Calculated properties

ZrCl4 on the bare copper (111) surface, adsorbed as the whole molecule, 1.14 per square nanometre / vdW-DF2 / d_min(Zr_ads-Cu_surf): 2.80 Å
antifluorite Rh2As / RPBE (remark: not checked against measurements) / product of bulk resistivity and electron mean free path, ρ₀λ, for constant mean free path: 10.6 ×10⁻¹⁶ Ω m²
the aqueous cleavage of the Si-Si bond of Si(OH)3-SiH3 (a cluster model of silicon) by OH⁻, 2 further explicit waters, etchant at 1 mol/L, associative path / DLPNO-CCSD(T)/CBS//B3LYP-D4 plus ωB97M-V/SMD solvation (remark: this method missed its lab check) / activation free energy at 25 °C (largest rise from the reactants or any earlier minimum): 51.3 kJ mol⁻¹ / decadic logarithm of the Eyring–Polanyi rate per bond in s⁻¹ at 25 °C with etchant at 1 mol dm⁻³: 3.8
pristine Ru(10-10) surface, lateral cell area of 0.92 nm² / rev-vdW-DF2//r²SCAN+rVV10 (remark: r2SCAN+rVV10's magnetism here may be an artefact) / φ: 5.01 eV
the gas-phase reaction Si(OEt)4 + NH3 → Si(NH2)(OEt)3 + EtOH / transition-state theory on CCSD(T)//PBE0-D3(BJ) (remark: not checked against measurements; the barrier from the reactants' complex may be much higher) / log10(k_obs/s⁻¹) under pseudo-first-order conditions, 100 Pa co-reactant, 200 °C: -12.0 / log10(k_obs/s⁻¹) under pseudo-first-order conditions, 100 Pa co-reactant, 300 °C: -9.5 / log10(k_obs/s⁻¹) under pseudo-first-order conditions, 100 Pa co-reactant, 400 °C: -7.7
the reaction Mo(PhEt)* → Mo* + PhEt* on Mo(321), PhEt: ethylbenzene / harmonic transition-state theory on r²SCAN+rVV10//rev-vdW-DF2 (remark: the same calculation in rev-vdW-DF2 missed its lab check on barriers; the barrier may be too low, as DFT didn't follow the whole path) / log10 k_fwd (s⁻¹) at 200 °C: 3.2 / log10 k_fwd (s⁻¹) at 300 °C: 5.0 / log10 k_fwd (s⁻¹) at 400 °C: 6.3 / log10 of the backward rate constant in site⁻¹ s⁻¹ at 300 °C and unit coverages: 6.4
gas-phase dissociative ionization e⁻ + Ta(NMe2) → Ta⁺ + NMe2 + 2 e⁻ / B2GP-PLYP-D3(BJ)//ωB97X-D3(BJ) (remark: not checked against measurements; spin-contaminated; an atom's spin-orbit lowering may be too small) / 0 K thermochemical threshold energy: 11.23 eV
Al substituting for Co at the coincidence interface of Si-terminated CoSi2(111) with two sheets of graphene, 1 solute per 1.10 nm², 3:7 surface-cell coincidence, twist 10.9°, graphene strain 0.1% and 0.1% / rev-vdW-DF2 (remark: not checked against measurements; an idealized interface, with no sites tried inside the graphene) / min E_seg vs. substitutional solute in bulk CoSi2 (E_seg < 0: segregation favored): -1.56 eV
β-Ga2O3, Te at the O position (Te_O), 3-coordinate O site, mean O–Ga bond length 1.91 Å, spin-only moments 0 μB (charge +6) and 1 μB (charge +5), charge +6 in a higher-lying local minimum / DD-r²SCAN (remark: it has rearranged away from the named sites; the same atoms are lower as another defect; one charge is never the lowest (negative U); an unsure charge correction; such values missed their lab check) / Eem for electron capture at q = +6 (vertical, if radiative): 1.56 eV / vertical excitation energy from the defect level to the CBM, initial charge state +5: 5.40 eV
AlMe3 adsorbed on bare bixbyite Y2O3(111), coverage 0.52 per nm², intact / r²SCAN+rVV10 / d_min(C_ads-Y_surf): 2.74 Å / d_min(Al_ads-O_surf): 1.80 Å / largest change in Al–C bond distance upon adsorption: 0.096 Å / largest change in C–H bond distance upon adsorption: 0.013 Å
the gas-phase dissociation COS → CO + S / ωB97M-V//ωB97X-D3(BJ) (remark: not checked against measurements) / bond dissociation energy at 0 K: 3.20 eV
PH3 adsorbed on hydroxylated wurtzite ZnO(10-10), with 3.0 terminal OH, 3.0 bridging OH and 3.0 H2O per nm², coverage 0.75 per nm², intact / ωB97M-V//r²SCAN+rVV10 (remark: not checked against measurements) / adsorption energy, defined as E(adsorbate/surface) − E(surface) − E(free adsorbate): -0.34 eV
Si in Fd-3m, cubic, Si primary knock-on atom (PKA), T = 0 K, 144 atoms, CN = 4 (Si), initial velocity along [1 0.31 -0.38], 56° off the PKA→bonded neighbor vector, impact parameter b = 0.2 Å to Si 4.5 Å ahead / r²SCAN molecular dynamics / maximum kinetic energy of any atom other than the PKA at a recoil energy of 17.2 eV: 4.1 eV
extra copper atom in organosilicate glass (SiCOH) with one methyl group per three Si, charge state +2, EF at midgap, averaged over the lowest-energy site of each cell / r²SCAN+rVV10 on r²SCAN geometries (remark: not checked against measurements; the glass is a bond-switching model) / incorporation energy with respect to bulk Cu: 5.31 eV / solution energy relative to a free Cu atom: 1.17 eV
β-Si3N4 in P6_3/m, hexagonal, Rh at the Si position (Rh_Si), ground-state structure at each charge state q / hybrid DFT (HSE06) (remark: not checked against measurements) / change in charged-state formation energy at EF = VBM, q = +1, hydrostatic ΔV/V = -1.5%: 126 meV / change in charged-state formation energy at EF = VBM, q = +1, hydrostatic ΔV/V = +1.5%: -132 meV / change in defect formation energy at -2% biaxial strain in the (001) plane for charge state +1, with the Fermi level at the VBM: 149 meV / change in defect formation energy at +2% biaxial strain in the (001) plane for charge state +1, with the Fermi level at the VBM: -259 meV / formation energy at -1% strain under [100] uniaxial stress relative to the unstrained crystal, charge state +1, energetically most favourable orientation, Fermi level at the valence band maximum: -12 meV / formation energy at +1% strain under [100] uniaxial stress relative to the unstrained crystal, charge state +1, energetically most favourable orientation, Fermi level at the valence band maximum: -76 meV
Si0.5Ge0.5(100)-(2×1), with one H on each dimer atom, etch step H(g) → H (on its neighbour Si), with the surface's Ge-Si parted (the first reaction of H• near the Ge-Si back bond of (*Si)2GeH2; once the site has reacted with 1 H2), at a site where one Si atom starts bonded to Si at 2.36, Ge at 2.38, Ge at 2.39, Ge at 2.40 Å, 1.22 nm² cell / HSE06-D3(BJ)//r²SCAN+rVV10 with a ωB97M-V cluster correction (remark: not checked against measurements; one random arrangement of the alloy) / energy change from the separated reactants to the product: -1.00 eV
InGaZnO4 in the amorphous phase, Ga atom (bonded to 6 O; to 5 O without the defect; 3.42 Å from the defect) at interstitial H (charge -1; as a hydroxyl; nearest metals Ga at 2.3 Å, In at 2.4 Å, Ga at 2.4 Å, Ga at 2.6 Å and In at 3.0 Å) / HSE06 on r²SCAN geometries (remark: such values missed their lab check; a learned potential made the glass; metals trap two of the electrons, and in HSE06 such forms are almost never as stable as charge +1; includes a lasting rearrangement of the glass) / nuclear quadrupole coupling constant C_Q of ⁷¹Ga: -19.3 MHz
Al–O bond cleavage in Al(OH)F(H2O)-OAl(OH)2(H2O) (a cluster model of Al2O3) by F⁻ in aqueous solution, 3 extra explicit H2O, [etchant] = 1 M, incoming ligand coordinates to the metal first / B3LYP-D4/C-PCM (remark: this method missed its lab check; the metal has fewer neighbors than in many solids, so may react far more easily than its film; the metal may hold too few waters; ωB97M-V's barriers on metals are below measured ones; forms with a further bridge, which can be much lower, were left out) / rise in G at 25 °C evaluated between the same two points as the ωB97M-V barrier: 28.3 kJ mol⁻¹
a-Ga-Zn-O (cation ratio Ga:Zn = 1:5), O atom (bonded to 1 Ga and 3 Zn; 3.53 Å from the defect) at an O vacancy holding two H (charge +2; as one H on metal and a hydroxyl; the missing O was bonded to 2 Ga and 1 Zn; nearest metals Ga at 1.4 Å, Zn at 1.9 Å, Ga at 2.3 Å, Zn at 3.6 Å and Zn at 3.6 Å) / DFT (r2SCAN) (remark: such values missed their lab check; a learned potential made the glass; includes a lasting rearrangement of the glass) / nuclear quadrupole coupling constant C_Q of ¹⁷O: 1.55 MHz / electric-field-gradient (EFG) asymmetry η: 0.25
surface reaction (CH3)2NNH2_ads → CH3N(CH2)NH2_ads + H_ads on single-crystal Rh(111) / harmonic transition-state theory on r²SCAN+rVV10//rev-vdW-DF2 (remark: the same calculation in rev-vdW-DF2 missed its lab check on barriers; the slab's lower magnetic state isn't used) / log10 k_fwd (s⁻¹) at 200 °C: 6.8 / log10 k_fwd (s⁻¹) at 300 °C: 7.8 / log10 k_fwd (s⁻¹) at 400 °C: 8.5 / log10 of the backward rate constant in site⁻¹ s⁻¹ at 300 °C and unit coverages: 4.3 / log10 of the reactive uptake coefficient per gas-surface collision at T = 300 °C: 0.0
Hf(NH2)I4 adsorbed on HfN(100) exposing both Hf and N atoms / rev-vdW-DF2 (remark: this method missed its lab check; the program warned about an electronic state) / ΔEf [Hf(s), HI(g), NH3(g), H2(g) reference]: -10.82 eV
Ta4N3 in I4/mmm, tetragonal, Mo diffusing by the vacancy mechanism, ordered compound, not a random alloy, X_Ta–V_Ta pair (X = migrating atom) / DFT (r2SCAN) / Bader atomic charge of molybdenum in the transition-state configuration: 0.61 e / local magnetic moment on Mo in the transition state: 0.01 μB / defect relaxation volume in the saddle-point configuration: 3.5 Å3 / minimum Mo-N distance at the transition state: 2.10 Å / minimum Mo-Ta distance at the transition state: 2.54 Å
Ge(100)-(2×1), with one H on each dimer atom, reaction GeCl4 → GeCl3* + Cl*, 1.28 nm² cell, gas at 10 Pa / transition-state theory on rev-vdW-DF2//r²SCAN+rVV10 (remark: this method missed its lab check on sticking probabilities; from a constrained structure, not a true saddle; the product can fall back, so it assumes a further step that takes 1 s; with estimated vibrations) / log10 of net reaction events per site per second at 150 °C, disregarding competing reactions: -6.1 / log10 of net reaction events per site per second at 250 °C, disregarding competing reactions: -5.7 / log10 of net reaction events per site per second at 350 °C, disregarding competing reactions: -6.6 / log10 of net reaction events per site per second at 450 °C, disregarding competing reactions: -7.3
GaN in the flat-layer P6_3/mmc-type hexagonal structure (planarity imposed), 33.3% of cation sites occupied by Sc, 0% biaxial strain relative to the wurtzite phase's (0001) plane, one Ga32Sc16N48 SQS cell / DFT (r2SCAN) (remark: not checked against measurements) / total energy difference with respect to the wurtzite-phase film: 324.5 meV per formula unit